Computed values

## FeAl2Si2 (No. 12)
r²SCAN+DMFT at 600 K with a fixed double counting results
magnetic ions' share of the states at the poorer edge of the gap by DMFT, taken as 0 if there is no gap or a wide band sets it: 0.00 %
mean lasting moment of the Fe atoms by DMFT: 0.24 μB

## FeCo3Al2 (No. 164), double counting: fixed, bands: r2scan, kelvin: 600
r²SCAN+DMFT at 600 K with a fixed double counting results
magnetic ions' share of the states at the poorer edge of the gap by DMFT, taken as 0 if there is no gap or a wide band sets it: 0.00 %